First-principles data

YPtSb (F-43m, no. 216), (311) surface plane, a half-occupied layer of Y termination above Sb, from the bulk band edges / HSE06 / CBM depth below vacuum: 2.32 eV
Ag2NpI6 (R3, no. 146) / r²SCAN+rVV10 / abs(m_spin) on Np (SOC): 3.02 μB
beta-Si3N4 (P63/m, no. 176), C–O defect pair (C_Si–O_N) / r2SCAN (remark: some electrons of C_Si–O_N(-3) may be the host's own) / (2-/3-) charge transition level above the VBM: 4.42 eV
LaAlGe (I41md, no. 109), (101) surface plane, La termination above Ge / r2SCAN / WF: 2.44 eV
BaYCuTe3 (Cmcm), Zr on Y's site, in the growth that favours it most / r²SCAN+rVV10 with HSE06 band edges (remark: further charges may be stable) / formation energy in the +1 charge state with the Fermi level at the valence band maximum: -0.29 eV / formation energy in the 0 charge state with the Fermi level at the valence band maximum: 0.53 eV / formation energy in the -1 charge state with the Fermi level at the valence band maximum: 2.07 eV
AgBi4F13 (I-4), O on F's site, site 2c at 0 0.5 0.25 / r²SCAN with HSE06 band edges (remark: further charges may be stable) / luminescence band width at 300 K for capture of an electron by the defect with charge 0: 0.70 eV
rutile NbO2, (100) surface plane, O termination above Nb / r2SCAN / vertical relaxation of surface oxygen (negative towards the centre of the slab): 0.07 angstrom
YVO4 (Cmcm, no. 63), Mg substitutional on Y (Mg_Y) / DD-RSH-CAM / (+/0) charge transition level above the VBM: 2.13 eV / donor ionization energy (+/0): 4.68 eV / acceptor ionization energy (0/-): 2.23 eV / (0/-) charge transition level below the CBM: 4.58 eV
Na2CuH3 (Cmce, no. 64), Co substitutional on Cu (Co_Cu) / HSE06 / (+/0) charge transition level above the VBM: 1.17 eV / donor ionization energy (+/0): 2.48 eV / acceptor ionization energy (0/-): 3.01 eV / (0/-) charge transition level below the CBM: 0.64 eV
monoclinic ZrO2, Ge–Mg defect pair (Ge_Zr–Mg_Zr) / HSE06 (remark: the host may rearrange around Ge_Zr–Mg_Zr(0)) / (0/2-) charge transition level above the VBM: 1.60 eV / (0/2-) charge transition level below the CBM: 3.61 eV
Ba2NbWN5 (Cmc21, no. 36), (100) surface plane, Ba2NbWN5 termination above Ba2NbWN5 / r2SCAN / occupied surface-state level above the bulk VBM: 0.17 eV / E_CBM − E_SS (lowest unoccupied surface state): 0.20 eV / mean tensile surface stress (τ_11 + τ_22)/2: -0.1 N/m
Cu3FeS4 (I-42m), (112) surface, ending in 4 S over Cu3Fe / r2SCAN / WF: 6.20 eV
HfI4 (C2/c, no. 15), Cu interstitial (Cu_i) / HSE06 / (+/0) charge transition level above the VBM: 2.35 eV / donor ionization energy (+/0): 0.51 eV / acceptor ionization energy (0/-): 2.64 eV / (0/-) charge transition level below the CBM: 0.23 eV
CuAuF5 (P-1, no. 2), (011) surface plane, F termination above F and CuAuF / r2SCAN / magnetization integrated within the sphere around each topmost Cu atom: 0.73 μB
Sr5Co2N4 (P4/ncc), (110) surface, ending in half a plane of Sr over CoN2, from the bulk band edges / r2SCAN / ionization potential (IP): 3.09 eV
Cs2MnBr4 (Pnma, no. 62), (100) surface plane, Cs termination above 2 Br, Br, Mn and Cs, from the bulk band edges / HSE06 / ionization potential (IP): 6.54 eV
Nb0.5Al0.5B2 (P6/mmm), random alloy / r2SCAN / volume per atom: 8.9 Å³/atom
AgMg2AlSe4 (I-42m, no. 121), Sr substitutional on Ag (Sr_Ag), growth conditions giving the lowest defect formation energy / r²SCAN+rVV10 with HSE06 band edges / energy of defect formation with the Fermi level at the gap centre: 1.65 eV
Co8RuS8 (Fm-3m), (110) surface, ending in half a plane of Co4S4 over Co4RuS4 and Co4S4 / r2SCAN / surface energy γ: 1.23 J m-2
FeSb2O6 (P42/mnm, no. 136), (100) surface plane, 3 O termination above FeSb2 / r2SCAN / magnetization integrated within the sphere around each topmost Fe atom: 3.61 μB
SrLaCu2Si2 (P-3m1, no. 164), (01-12) surface plane, Cu termination above Si / r2SCAN / WF: 3.52 eV
tetragonal scheelite BiVO4 (I41/a, no. 88), O vacancy defect (Va_O) / r²SCAN with HSE06 band edges (remark: further charges may be stable) / (2+/+) charge transition level above the VBM: 2.49 eV / (2+/+) charge transition level below the CBM: 0.80 eV
MgHgSe2 (P-4m2), Li on Mg's site / r²SCAN+rVV10 with HSE06 band edges / (+/-) charge transition level above the VBM: 0.25 eV / (+/-) charge transition level below the CBM: 1.26 eV
Ag3NbS4 (P-43m, no. 215), Nb-on-Ag antisite defect (Nb_Ag) / r²SCAN+rVV10 with HSE06 band edges / no. of unpaired electrons for defect charge +1: 1 / no. of unpaired electrons for defect charge 0: 0.00 / no. of unpaired electrons for defect charge -1: 1